compound  symmetry  case  method  remark  result
tBuOH adsorbed on β-Si3N4(0001) with 6.0 NH2 and 6.0 NH per nm²  -  coverage 0.67 per nm², intact  r2SCAN+rVV10  not checked against measurements  energy of adsorption, negative when adsorption is favorable -0.63 eV
InGaZnO4 (amorphous, low density, 4.75 g/cm³)  -  O atom (bonded to 1 In, 1 Ga and 1 Zn; 3.36 Å from the defect) at interstitial H (charge +1; as a hydroxyl; nearest metals Zn at 2.4 Å, In at 2.5 Å, Zn at 2.8 Å, Zn at 2.9 Å and Ga at 3.2 Å)  r2SCAN meta-GGA  not checked against measurements; a learned potential made the glass; includes a lasting rearrangement of the glass; without the cell's charged background, about 0.2 eV higher per unit of positive charge; with the core hole its sign may differ  O 1s binding energy shift in the initial-state approximation, relative to the O mean in the pristine film 0.42 eV; initial-state ΔBE(O 1s) vs. the same atom without the defect -0.06 eV
gaseous Fe(iPr-amd)⁻  -  quintet, anion of: (N,N'-diisopropylacetamidinato)iron  ωB97M-V//ωB97X-D3(BJ)  the triplet is spin-contaminated, so the true gap may differ much  triplet–quintet electronic energy gap, E(triplet) − E(quintet) 0.58 eV
copper  Fm-3m  Fe_Cu at the ISF on the (111) plane  r2SCAN meta-GGA  an electronic state is unsure  magnetic moment of the iron atom on the lattice site closest to the fault 2.98 μB; magnetic moment of Fe far from the fault 2.96 μB